First-principles data

[r2SCAN] Sc2Si3Ge (R-3m), on the lattice of Sc2Al3Ge: nearest-neighbor distance averaged over all atoms = 2.799 Å, average of the 6 shortest interatomic distances from the Si site = 2.654 Å
[r2SCAN] Zn5MgSr (I-4m2, No. 119), constrained to the SrMgAu5 lattice: nearest-neighbor distance averaged over all atoms = 2.771 Å, average distance from the Zn site to its first coordination shell = 2.989 Å
[HSE06] V2CuO6 (P-1, No. 2), +1% strain along the [001] axis, no transverse cell relaxation: nearest-neighbor distance averaged over all atoms = 1.720 Å, minimum first-shell distance around V = 1.629 Å, longest center-to-vertex distance in the V coordination polyhedron = 1.983 Å
[r2SCAN] GeSi2 (I41/amd), +2% uniaxial strain along [100], other dimensions held: nearest-neighbor distance averaged over all atoms = 2.386 Å, minimum first-shell distance around Si = 2.367 Å, longest center-to-vertex distance in the Si coordination polyhedron = 2.422 Å
[HSE06+D3] ZrS2 (P63mc, No. 186), +3.6% strain along the [0001] axis, no transverse cell relaxation: nearest-neighbor distance averaged over all atoms = 2.558 Å, minimum first-shell distance around Zr = 2.558 Å, longest center-to-vertex distance in the Zr coordination polyhedron = 2.558 Å
[r2SCAN] In3Zr (I4/mmm, No. 139), ε_biax = +2.4% in the (001) plane, all other strains zero: nearest-neighbor distance averaged over all atoms = 3.081 Å, minimum first-shell distance around In = 3.081 Å, longest center-to-vertex distance in the In coordination polyhedron = 3.295 Å
[r2SCAN] CoV2 (I4/mcm, No. 140), constrained to the Ta2Co lattice: nearest-neighbor distance averaged over all atoms = 2.558 Å, average of the 15 shortest interatomic distances from the V site = 2.970 Å
[r2SCAN] IrLiTe2 (P-3m1, No. 164), applied [11-20]–[1-100] shear of +4.5%: nearest-neighbor distance averaged over all atoms = 2.736 Å, minimum first-shell distance around Li = 2.913 Å, longest center-to-vertex distance in the Li coordination polyhedron = 3.018 Å
[r2SCAN] SnPb3S4 (R-3m, No. 166), constrained to the Pb3SnSe4 lattice: nearest-neighbor distance averaged over all atoms = 3.062 Å, average of the 6 shortest interatomic distances from the S site = 3.070 Å
[r2SCAN] InNaSe2 (P-3m1, No. 164), ε_biax = -3% in the (0001) plane, all other strains zero: nearest-neighbor distance averaged over all atoms = 2.791 Å, minimum first-shell distance around In = 2.735 Å, longest center-to-vertex distance in the In coordination polyhedron = 2.735 Å
[r2SCAN] WRb3O3F3 (R3, No. 146), applied [1-100]–[11-20] shear of +3%: nearest-neighbor distance averaged over all atoms = 2.172 Å, minimum first-shell distance around F = 2.084 Å, longest center-to-vertex distance in the F coordination polyhedron = 2.096 Å
[r2SCAN] ZnIr2Y3 (P4/mmm, No. 123), constrained to the Y3Ir2Au lattice: nearest-neighbor distance averaged over all atoms = 2.976 Å, average of the 14 shortest interatomic distances from the Zn site = 3.274 Å
[r2SCAN] SnCGeSi5 (Pmm2, No. 25), applied [001]–[010] shear of +6.75%: nearest-neighbor distance averaged over all atoms = 2.192 Å, minimum first-shell distance around Ge = 2.180 Å, longest center-to-vertex distance in the Ge coordination polyhedron = 2.414 Å
[r2SCAN] MoTaC2 (P-6, No. 174), constrained to the TaNbC2 lattice: nearest-neighbor distance averaged over all atoms = 2.139 Å, average of the 6 shortest interatomic distances from the Mo site = 2.206 Å
[r2SCAN] LaYSn2 (P4/mmm), on the lattice of LaYAl2: nearest-neighbor distance averaged over all atoms = 3.167 Å, average of the 13 shortest interatomic distances from the Sn site = 3.380 Å
[r2SCAN] Al2Mo3Hf2Ta (C2, No. 5), constrained to the TaNb2Mo3Al2 lattice: nearest-neighbor distance averaged over all atoms = 2.580 Å, average of the 14 shortest interatomic distances from the Hf site = 2.951 Å
[r2SCAN] Au3Mo (R-3m, No. 166), constrained to the MoPd3 lattice: nearest-neighbor distance averaged over all atoms = 2.743 Å, average of the 12 shortest interatomic distances from the Au site = 2.773 Å
[r2SCAN] SnSc4O8 (C2/m, No. 12), constrained to the Sc4GeO8 lattice: nearest-neighbor distance averaged over all atoms = 2.003 Å, average of the 6 shortest interatomic distances from the Sn site = 2.044 Å
[HSE06] Mg6NPSb2 (Fm-3m, No. 225), constrained to the Mg6NPBi2 lattice: nearest-neighbor distance averaged over all atoms = 2.399 Å, average of the 12 shortest interatomic distances from the Sb site = 3.280 Å
[r2SCAN] BaAl2O4 (P6322), +5.4% shear strain between [1-100] and [0001]: nearest-neighbor distance averaged over all atoms = 1.886 Å, minimum first-shell distance around Ba = 2.710 Å, longest center-to-vertex distance in the Ba coordination polyhedron = 3.261 Å
[r2SCAN] TaK3S2Se2 (Fmm2, No. 42), constrained to the Rb3TaS2Se2 lattice: nearest-neighbor distance averaged over all atoms = 2.701 Å, average of the 6 shortest interatomic distances from the K site = 3.483 Å
[r2SCAN] rhombohedral perovskite NbKO3 (remark: doubtful): nearest-neighbor distance averaged over all atoms = 2.067 Å, average of the 3 shortest interatomic distances from the Nb site = 1.893 Å
[r2SCAN] NiYAs (P63mc, No. 186), constrained to the YPdAs lattice: nearest-neighbor distance averaged over all atoms = 2.681 Å, average of the 3 shortest interatomic distances from the Ni site = 2.489 Å
[r2SCAN+D3(BJ)] HfSSe (P3m1), -2.4% biaxial strain in the (0001) plane, other dimensions held: nearest-neighbor distance averaged over all atoms = 2.576 Å, minimum first-shell distance around Se = 2.634 Å, longest center-to-vertex distance in the Se coordination polyhedron = 2.647 Å
[HSE06+D3] P2SSe2 (R-3m, No. 166), constrained to the As2SSe2 lattice: nearest-neighbor distance averaged over all atoms = 2.545 Å, average of the 6 shortest interatomic distances from the P site = 2.566 Å
[r2SCAN] La2MgY (Fm-3m, No. 225), constrained to the CaMgLa2 lattice: nearest-neighbor distance averaged over all atoms = 3.571 Å, average of the 8 shortest interatomic distances from the Y site = 3.571 Å
[r2SCAN] CdSiPAs (I212121, No. 24), constrained to the MgSiPAs lattice: nearest-neighbor distance averaged over all atoms = 2.353 Å, average of the 4 shortest interatomic distances from the Cd site = 2.596 Å
[HSE06] Hg2GeTe4 (I-4), +1.12% shear strain between [001] and [100]: nearest-neighbor distance averaged over all atoms = 2.676 Å, minimum first-shell distance around Te = 2.604 Å, longest center-to-vertex distance in the Te coordination polyhedron = 2.865 Å
[r2SCAN] Ni2HfLaGe2 (P-3m1, No. 164), constrained to the LaTiNi2Ge2 lattice: nearest-neighbor distance averaged over all atoms = 2.559 Å, average of the 12 shortest interatomic distances from the Hf site = 2.743 Å
[r2SCAN] YScIn2N4 (Pmm2), -3% uniaxial strain along [001], other dimensions held: nearest-neighbor distance averaged over all atoms = 2.280 Å, minimum first-shell distance around N = 2.260 Å, longest center-to-vertex distance in the N coordination polyhedron = 2.377 Å
[r2SCAN] SnS2 (Pbca, No. 61), constrained to the ZrS2 lattice: nearest-neighbor distance averaged over all atoms = 2.528 Å, average of the 7 shortest interatomic distances from the Sn site = 2.663 Å
[r2SCAN] SnSc2Se4 (Fd-3m, No. 227), constrained to the Sc2GeSe4 lattice: nearest-neighbor distance averaged over all atoms = 2.686 Å, average of the 4 shortest interatomic distances from the Sn site = 2.715 Å